Computed values

amorphous Ga-Zn-O with Ga:Zn = 1:2, Zn atom (bonded to 4 O; to 3 O without the defect; 2.68 Å from the defect) at interstitial H (charge -1; as a hydroxyl; nearest metals Ga at 2.4 Å, Zn at 2.5 Å, Zn at 2.5 Å, Zn at 2.7 Å and Zn at 2.7 Å) by LAK on r2SCAN geometries (remark: such values missed their lab check; a learned potential made the glass; metals trap two of the electrons, and in HSE06 such forms are almost never as stable as charge +1; includes a lasting rearrangement of the glass) → ⁶⁷Zn quadrupolar coupling constant C_Q 24.9 MHz
amorphous Ga-Zn oxide (Ga:Zn = 2:1), Zn atom (bonded to 4 O and 1 H; to 3 O without the defect; 2.07 Å from the defect) at an O vacancy holding one H (charge +1; as H on metal; the missing O was bonded to 2 Ga and 1 Zn; nearest metals Ga at 2.1 Å, Zn at 2.4 Å, Ga at 2.5 Å, Ga at 2.6 Å and Zn at 3.2 Å) by DFT (r2SCAN) (remark: such values missed their lab check; a learned potential made the glass) → ⁶⁷Zn quadrupolar coupling constant C_Q 37.1 MHz, η (EFG) 0.76